Computed values

crystal, space group, system, method, result, experiment
MgZn3O4, Pm, at 2 gigapascals, PBE, longest O bond length in the first coordination shell 2.011 angstrom; dilatation ΔV/V -1.530 %, -
zinc-blende indium phosphide, F-43m, "[110], [001] shear strain component = +2.4%", GFN1-xTB (tight binding), lowest optical-branch frequency at the BZ center (negative for an imaginary mode) 330.5 cm^-1, -
tetragonal zirconia, -, biaxially strained by -3% in the (100) plane, GW (G0W0@PBE), calculated minimum direct band gap 5.440 eV, "ZrO2 (tetragonal, P42/nmc): smallest direct gap 5.87 eV (film, nanostructure, 5 nm layers in Al2O3 nanolaminate, Al2O3 absorption subtracted, optical transmission and reflection)"
Fe2Co6NiSi3, I4/mmm, "+2% strain along the [100] axis, no transverse cell relaxation", vdW-DF-cx, net magnetization 1.00 μ_B/atom, -
Ga3AlAs3Sb, Amm2, -, PET-OMAD-S+D3(BJ) (machine-learned potential), Debye characteristic temperature from elastic data 300.4 K, -
LuGaO3, P63/mmc, "[0001], [11-20] shear strain component = +2.25%", HSE06@PBE, calculated minimum direct band gap 4.267 eV, -
TaVS5, I4mm, at 2 gigapascals, PBEsol, volume 29.8 Å³/atom, -
Hg3S2Te, I-4m2, -, PBE, Hill-averaged shear modulus GH 12.71 GPa; Young's modulus (Voigt–Reuss–Hill average) 34.76 GPa; second-order elastic constant C11 69.04 GPa; second-order elastic constant C12 25.05 GPa; second-order elastic constant C13 38.03 GPa; second-order elastic constant C33 52.20 GPa, -
Ca2BiTaO6, P4/mmm, at 12 gigapascals, r2SCAN, density of states within about 0.2 eV of the Fermi energy 0.126 states/eV per atom, -
Cu4TiS4, I-42m, at 5 gigapascals, LDA, volume 15.5 Å³/atom, -
ZrTiN2, R-3m, +2% biaxial strain in the (0001) plane, PBEsol, calculated energy band gap 0.00 eV, -
hexagonal Na3Sb, P63/mmc, -, PBEsol, lowest optical-branch frequency at the BZ center (negative for an imaginary mode) 45.09 cm^-1, -
half-Heusler YPdBi, F-43m, -, r2SCAN, volume 25.0 Å³/atom, -
TaNbIn2Se4, P-6m2, at 3 gigapascals, PBEsol, volume 21.8 Å³/atom, -
L10 TiGa, -, -1.2% uniaxial deformation along [001], PBE, strain averaged over the two transverse directions 0.404 %, -
Co2PtPd, Pmmm, -, MACE-MPA-0 (machine-learned potential), Hill-averaged shear modulus GH 98.80 GPa; Young's modulus (Voigt–Reuss–Hill average) 254.1 GPa; ν (Hill average) 0.286; longitudinal acoustic velocity (polycrystalline average) 5.054 km/s; polycrystalline transverse sound velocity 2.767 km/s; Debye characteristic temperature from elastic data 385.8 K, -